{"formula": "Zn5Ti", "sg": "Immm", "xc": "r2SCAN + SOC", "orbital moments (spins along c, Ti) [μB]": -0.017, "orbital moments (spins along [1 0.31 0], Ti) [μB]": -0.021}
{"formula": "Ni2TaSe6", "sg": "C2/m", "xc": "r2SCAN + SOC", "orbital moments (spins along [3 0 −1], Ni) [μB]": 0.025, "orbital moments (spins along [3 0 −1], Ta) [μB]": -0.022, "orbital moments (spins along [0.27 0 1], Ni) [μB]": 0.016, "orbital moments (spins along [0.27 0 1], Ta) [μB]": -0.014}
{"formula": "AuPtPdCo", "sg": "P4mm", "xc": "r2SCAN + SOC", "orbital moments (spins along c, Pd) [μB]": 0.036, "orbital moments (spins along c, Pt) [μB]": 0.088, "orbital moments (spins along a, Pd) [μB]": 0.028, "orbital moments (spins along a, Pt) [μB]": 0.104}
{"formula": "Mn2VSi6", "sg": "C222", "xc": "r2SCAN + SOC", "orbital moments (spins along b, Mn) [μB]": -0.002, "orbital moments (spins along a, Mn) [μB]": 0.004}
{"formula": "Fe12CaB6", "sg": "R-3m", "xc": "r2SCAN + SOC", "orbital moments (spins along c, Ca) [μB]": -0.001, "orbital moments (spins along c, B) [μB]": -0.002, "orbital moments (spins along a, Ca) [μB]": -0.003, "orbital moments (spins along a, B) [μB]": -0.003}
{"formula": "Ni5Co6Fe", "sg": "Immm", "xc": "r2SCAN + SOC", "orbital moments (spins along b, Fe) [μB]": 0.051, "orbital moments (spins along a, Fe) [μB]": 0.058}
{"formula": "AuFeO3", "sg": "C2/m", "xc": "r2SCAN + SOC", "orbital moments (spins along b, Fe) [μB]": 0.031, "orbital moments (spins along [0.20 0 1], Fe) [μB]": 0.022}
{"formula": "La2Co3", "sg": "Cmce", "xc": "r2SCAN + SOC", "orbital moments (spins along b, La) [μB]": -0.014, "orbital moments (spins along c, La) [μB]": -0.011}
{"formula": "RhMgSr2O6", "sg": "I4/m", "xc": "r2SCAN + SOC", "orbital moments (spins along c, Rh) [μB]": 0.008, "orbital moments (spins along a, Rh) [μB]": 0.009}
{"formula": "Pt2Rh3Fe3", "sg": "Pmmm", "xc": "r2SCAN + SOC", "orbital moments (spins along a, Pt) [μB]": 0.000, "orbital moments (spins along b, Pt) [μB]": -0.002}
{"formula": "CoY2LaSr", "sg": "P4/mmm", "xc": "r2SCAN + SOC", "orbital moments (spins along c, Y) [μB]": -0.010, "orbital moments (spins along a, Y) [μB]": -0.006, "orbital moments (spins along a, Co) [μB]": 0.039}
{"formula": "CoNiPdPt", "sg": "I-4m2", "xc": "r2SCAN + SOC", "orbital moments (spins along c, Ni) [μB]": 0.048, "orbital moments (spins along c, Pd) [μB]": -0.009, "orbital moments (spins along c, Pt) [μB]": 0.142, "orbital moments (spins along a, Ni) [μB]": 0.040}